Crystal & System & Theory & Remark & Result \\
\hline
InP:Bi (F-43m, N_Bi = 3.1×10²⁰ cm⁻³, 1.56% of P sites) & periodic neutral dopants, pristine r2SCAN+rVV10 cell & r²SCAN & not checked against measurements & mean linear strain ε_lin if the fixed-cell constraint were released 0.208 %; doping-induced linear strain coefficient β (ε = βN) 6.80 Å3; calculated lattice-strain contribution to the doping-induced band gap change -0.037 eV \\
Ge-doped 3C-SiC (F-43m) with 3.12% of the C sites substituted (1.5×10²¹ cm⁻³) & periodic charge-neutral doping, pristine r2SCAN lattice constants & r²SCAN & not checked against measurements & mean linear strain ε_lin if the fixed-cell constraint were released 0.853 %; doping-induced linear strain coefficient β (ε = βN) 5.65 Å3; calculated lattice-strain contribution to the doping-induced band gap change 0.017 eV \\
Hf-substituted SnO2 (P42/mnm, Sn-site dopant fraction x = 4.17%, N_Hf = 1.1×10²¹ cm⁻³) & periodic charge-neutral doping, pristine r2SCAN lattice constants & r²SCAN & not checked against measurements & mean linear strain ε_lin if the fixed-cell constraint were released 0.040 %; strain along the c axis if the cell were allowed to relax 0.012 %; strain normal to the c axis if the cell were allowed to relax 0.054 %; doping-induced linear strain coefficient β (ε = βN) 0.35 Å3; calculated lattice-strain contribution to the doping-induced band gap change -0.013 eV \\
3C-SiC (F-43m) with P on 0.926% of the Si sites (4.5×10²⁰ cm⁻³) & periodic array of neutral dopants, at the undoped r2SCAN lattice & r²SCAN & not checked against measurements & mean linear strain ε_lin if the fixed-cell constraint were released -0.043 %; doping-induced linear strain coefficient β (ε = βN) -0.95 Å3; calculated lattice-strain contribution to the doping-induced band gap change -0.001 eV \\
Al-doped 3C-SiC (F-43m) with 6.25% of the Si sites substituted (3.0×10²¹ cm⁻³) & periodic charge-neutral doping, pristine r2SCAN lattice constants & r²SCAN & not checked against measurements & mean linear strain ε_lin if the fixed-cell constraint were released 0.350 %; doping-induced linear strain coefficient β (ε = βN) 1.16 Å3; calculated lattice-strain contribution to the doping-induced band gap change 0.007 eV \\
β-Ga2O3 (space group C2/m) doped with 3.2×10²¹ cm⁻³ Hf (8.33% substitution on the Ga sublattice) & periodic array of neutral dopants, site beside 6 O, at the undoped r2SCAN lattice & r²SCAN & not checked against measurements & mean linear strain ε_lin if the fixed-cell constraint were released 1.430 %; lattice strain along a if the cell were freed 1.747 %; lattice strain along b if the cell were freed 1.468 %; lattice strain normal to a and b if the cell were freed 1.075 %; doping-induced linear strain coefficient β (ε = βN) 4.51 Å3; calculated lattice-strain contribution to the doping-induced band gap change -0.342 eV \\
InAs (F-43m) with 6.25% of the In atoms replaced by Al (1.1×10²¹ cm⁻³) & periodic neutral dopants, pristine r2SCAN+rVV10 cell & r²SCAN & not checked against measurements & mean linear strain ε_lin if the fixed-cell constraint were released -0.461 %; doping-induced linear strain coefficient β (ε = βN) -4.15 Å3; calculated lattice-strain contribution to the doping-induced band gap change 0.076 eV \\
SiGe:P (F-43m, N_P = 8.7×10²⁰ cm⁻³, 3.7% of Si sites) & ordered alloy supercell, periodic charge-neutral doping, pristine r2SCAN lattice constants & r²SCAN & not checked against measurements & mean linear strain ε_lin if the fixed-cell constraint were released -0.057 %; doping-induced linear strain coefficient β (ε = βN) -0.65 Å3; calculated lattice-strain contribution to the doping-induced band gap change -0.003 eV \\
crystalline silicon (Fd-3m) with 7.7×10²⁰ cm⁻³ of lead impurities occupying 1.56% of the lattice sites & periodic charge-neutral doping, pristine r2SCAN lattice constants & r²SCAN & - & mean linear strain ε_lin if the fixed-cell constraint were released 0.382 %; doping-induced linear strain coefficient β (ε = βN) 4.93 Å3 \\
2H-WSe2 (P63/mmc) with P on 6.25% of the Se sites (2.0×10²¹ cm⁻³) & bulk layered crystal, periodic array of neutral dopants, at the undoped r2SCAN+rVV10 lattice & r2SCAN+rVV10 & not checked against measurements; rough, as the carriers share unlike valleys & mean linear strain ε_lin if the fixed-cell constraint were released -0.362 %; strain along the c axis if the cell were allowed to relax -1.393 %; strain normal to the c axis if the cell were allowed to relax 0.154 %; doping-induced linear strain coefficient β (ε = βN) -1.80 Å3; calculated lattice-strain contribution to the doping-induced band gap change -0.068 eV \\
SiGe:Bi (F-43m, N_Bi = 2.2×10²⁰ cm⁻³, 0.926% of Si sites) & ordered alloy supercell, periodic charge-neutral doping, pristine r2SCAN lattice constants & r²SCAN & not checked against measurements & mean linear strain ε_lin if the fixed-cell constraint were released 0.109 %; doping-induced linear strain coefficient β (ε = βN) 5.04 Å3; calculated lattice-strain contribution to the doping-induced band gap change 0.005 eV \\
InP (F-43m) with C on 6.25% of the In sites (1.2×10²¹ cm⁻³) & periodic array of neutral dopants, at the undoped r2SCAN+rVV10 lattice, site symmetry 3m & r²SCAN & not checked against measurements; another form is close in energy, and other methods may prefer it & mean linear strain ε_lin if the fixed-cell constraint were released -1.142 %; doping-induced linear strain coefficient β (ε = βN) -9.32 Å3; calculated lattice-strain contribution to the doping-induced band gap change 0.200 eV \\
R3m-phase InGaZnO4 doped on the Ga site at Sc/(Sc + Ga) = 25 at.% (3.1×10²¹ Sc atoms/cm³) & Ga and Zn each in their own layers, periodic dopant array in the neutral charge state, lattice constrained to that of the undoped crystal (r2SCAN) & r²SCAN & not checked against measurements & mean linear strain ε_lin if the fixed-cell constraint were released 0.650 %; strain along the c axis if the cell were allowed to relax 0.670 %; strain normal to the c axis if the cell were allowed to relax 0.640 %; doping-induced linear strain coefficient β (ε = βN) 2.12 Å3; calculated lattice-strain contribution to the doping-induced band gap change -0.076 eV \\
P6₃mc phase of ZnO with 2.08% of its zinc atoms replaced by germanium (8.8×10²⁰ cm⁻³) & periodic charge-neutral doping, pristine r2SCAN lattice constants & r²SCAN & not checked against measurements & mean linear strain ε_lin if the fixed-cell constraint were released 0.208 %; strain along the c axis if the cell were allowed to relax 0.377 %; strain normal to the c axis if the cell were allowed to relax 0.124 %; doping-induced linear strain coefficient β (ε = βN) 2.36 Å3; calculated lattice-strain contribution to the doping-induced band gap change -0.012 eV \\
InAs (F-43m) with Si on 6.25% of the As sites (1.1×10²¹ cm⁻³) & periodic array of neutral dopants, at the undoped r2SCAN+rVV10 lattice & r²SCAN & not checked against measurements & mean linear strain ε_lin if the fixed-cell constraint were released -0.065 %; doping-induced linear strain coefficient β (ε = βN) -0.58 Å3; calculated lattice-strain contribution to the doping-induced band gap change 0.011 eV \\
R3m-phase InGaZnO4 doped on the In site at La/(La + In) = 25 at.% (3.1×10²¹ La atoms/cm³) & Ga and Zn each in their own layers, periodic dopant array in the neutral charge state, lattice constrained to that of the undoped crystal (r2SCAN) & r²SCAN & not checked against measurements & mean linear strain ε_lin if the fixed-cell constraint were released 1.116 %; strain along the c axis if the cell were allowed to relax -0.524 %; strain normal to the c axis if the cell were allowed to relax 1.937 %; doping-induced linear strain coefficient β (ε = βN) 3.64 Å3; calculated lattice-strain contribution to the doping-induced band gap change -0.088 eV \\
Nb-substituted In2O3 (Ia-3, 6.25% of the In sublattice, dopant concentration 1.9×10²¹ cm⁻³) & periodic array of neutral dopants, site beside 6 O, at the undoped r2SCAN lattice, site symmetry 2 & r²SCAN & not checked against measurements; another form is close in energy, and other methods may prefer it & mean linear strain ε_lin if the fixed-cell constraint were released 0.224 %; doping-induced linear strain coefficient β (ε = βN) 1.17 Å3; calculated lattice-strain contribution to the doping-induced band gap change -0.038 eV \\
Bi-doped 3C-SiC (F-43m) with 3.7% of the C sites substituted (1.8×10²¹ cm⁻³) & periodic charge-neutral doping, pristine r2SCAN lattice constants & r²SCAN & not checked against measurements & mean linear strain ε_lin if the fixed-cell constraint were released 1.515 %; doping-induced linear strain coefficient β (ε = βN) 8.46 Å3; calculated lattice-strain contribution to the doping-induced band gap change 0.029 eV \\
GaAs:Ge (F-43m, N_Ge = 6.9×10²⁰ cm⁻³, 3.12% of Ga sites) & periodic charge-neutral doping, pristine r2SCAN lattice constants & r²SCAN & rough, as the carriers share unlike valleys & mean linear strain ε_lin if the fixed-cell constraint were released 0.194 %; doping-induced linear strain coefficient β (ε = βN) 2.83 Å3 \\
3C-SiC (F-43m) with As on 6.25% of the Si sites (3.0×10²¹ cm⁻³) & periodic array of neutral dopants, at the undoped r2SCAN lattice & r²SCAN & not checked against measurements & mean linear strain ε_lin if the fixed-cell constraint were released 0.209 %; doping-induced linear strain coefficient β (ε = βN) 0.69 Å3; calculated lattice-strain contribution to the doping-induced band gap change 0.004 eV \\
InP:Mg (F-43m, N_Mg = 6.1×10²⁰ cm⁻³, 3.12% of In sites) & periodic neutral dopants, pristine r2SCAN+rVV10 cell & r²SCAN & not checked against measurements & mean linear strain ε_lin if the fixed-cell constraint were released -0.075 %; doping-induced linear strain coefficient β (ε = βN) -1.23 Å3; calculated lattice-strain contribution to the doping-induced band gap change 0.013 eV \\
GaN (P63mc) with Zn on 6.25% of the Ga sites (2.7×10²¹ cm⁻³) & periodic array of neutral dopants, at the undoped r2SCAN lattice & r²SCAN & not checked against measurements & mean linear strain ε_lin if the fixed-cell constraint were released 0.087 %; strain along the c axis if the cell were allowed to relax 0.281 %; strain normal to the c axis if the cell were allowed to relax -0.010 %; doping-induced linear strain coefficient β (ε = βN) 0.32 Å3; calculated lattice-strain contribution to the doping-induced band gap change -0.027 eV \\
As-substituted SnO2 (P42/mnm, Sn-site dopant fraction x = 4.17%, N_As = 1.1×10²¹ cm⁻³) & periodic charge-neutral doping, pristine r2SCAN lattice constants & r²SCAN & not checked against measurements & mean linear strain ε_lin if the fixed-cell constraint were released -0.111 %; strain along the c axis if the cell were allowed to relax -0.131 %; strain normal to the c axis if the cell were allowed to relax -0.101 %; doping-induced linear strain coefficient β (ε = βN) -0.97 Å3; calculated lattice-strain contribution to the doping-induced band gap change 0.040 eV \\
InAs:Se (F-43m, N_Se = 5.6×10²⁰ cm⁻³, 3.12% of As sites) & periodic neutral dopants, pristine r2SCAN+rVV10 cell & r²SCAN & not checked against measurements; rough, as the carriers share unlike valleys & mean linear strain ε_lin if the fixed-cell constraint were released 0.225 %; doping-induced linear strain coefficient β (ε = βN) 4.05 Å3; calculated lattice-strain contribution to the doping-induced band gap change -0.037 eV \\
N-doped 2H-MoSe2 (P63/mmc) with 1.56% of Se sites substituted (5.0×10²⁰ cm⁻³) & regular array of neutral impurities in a bulk layered crystal clamped at its undoped r2SCAN+rVV10 lattice & r2SCAN+rVV10 & not checked against measurements & mean linear strain ε_lin if the fixed-cell constraint were released -0.145 %; strain along the c axis if the cell were allowed to relax -0.103 %; strain normal to the c axis if the cell were allowed to relax -0.165 %; doping-induced linear strain coefficient β (ε = βN) -2.87 Å3; calculated lattice-strain contribution to the doping-induced band gap change -0.002 eV \\
crystalline InGaZnO4 (R3m) containing 4.9×10²⁰ cm⁻³ of substitutional Sb on 4% of the Ga positions & Ga and Zn each in their own layers, periodic dopant array in the neutral charge state, lattice constrained to that of the undoped crystal (r2SCAN) & r²SCAN & not checked against measurements & mean linear strain ε_lin if the fixed-cell constraint were released 0.229 %; strain along the c axis if the cell were allowed to relax 0.199 %; strain normal to the c axis if the cell were allowed to relax 0.244 %; doping-induced linear strain coefficient β (ε = βN) 4.67 Å3; calculated lattice-strain contribution to the doping-induced band gap change -0.026 eV \\
β-Ga2O3 (space group C2/m) doped with 3.2×10²¹ cm⁻³ Cl (5.56% substitution on the O sublattice) & periodic array of neutral dopants, site beside 3 Ga (1 of them tetrahedral), at the undoped r2SCAN lattice & r²SCAN & not checked against measurements & mean linear strain ε_lin if the fixed-cell constraint were released 1.734 %; lattice strain along a if the cell were freed 1.954 %; lattice strain along b if the cell were freed 1.594 %; lattice strain normal to a and b if the cell were freed 1.654 %; doping-induced linear strain coefficient β (ε = βN) 5.47 Å3; calculated lattice-strain contribution to the doping-induced band gap change -0.417 eV \\
crystalline germanium (Fd-3m) doped to 1.4×10²¹ cm⁻³ with substitutional tin (3.12 atomic percent) & periodic charge-neutral doping, pristine r2SCAN lattice constants & r²SCAN & - & mean linear strain ε_lin if the fixed-cell constraint were released 0.502 %; doping-induced linear strain coefficient β (ε = βN) 3.67 Å3 \\